First-principles data

GGA-PBEsol predicts that tetragonal LaHf2Zn (No. 123) has an ab-plane ρ × λ of 15.19 10⁻¹⁶ Ω m², a ρλ along the c-axis of 24.75 10⁻¹⁶ Ω m², a ν_VRH of 0.286, a polycrystalline longitudinal elastic wave velocity vl of 3.515 km s⁻¹, an isotropic aggregate VS of 1.925 km s⁻¹ and a Debye temperature derived from elastic moduli of 228.9 K.
r²SCAN predicts that tetragonal Hf2Ru (No. 139) (on the lattice of Ti2Ru) has an ab-plane ρ × λ of 6.477 10⁻¹⁶ Ω m² and a ρλ along the c-axis of 16.17 10⁻¹⁶ Ω m².
GGA-PBEsol gives trigonal Pd3MgCu2 (No. 164) an ab-plane ρ × λ of 8.158 10⁻¹⁶ Ω m², a ρλ along the c-axis of 11.06 10⁻¹⁶ Ω m², a ν_VRH of 0.346, a polycrystalline longitudinal elastic wave velocity vl of 4.867 km s⁻¹, an isotropic aggregate VS of 2.364 km s⁻¹ and a Debye temperature derived from elastic moduli of 328.6 K.
GGA-PBEsol predicts that tetragonal Ta3W2V (No. 123) has an ab-plane ρ × λ of 5.174 10⁻¹⁶ Ω m², a ρλ along the c-axis of 7.571 10⁻¹⁶ Ω m², a ν_VRH of 0.365, a polycrystalline longitudinal elastic wave velocity vl of 4.490 km s⁻¹, an isotropic aggregate VS of 2.071 km s⁻¹ and a Debye temperature derived from elastic moduli of 274.7 K.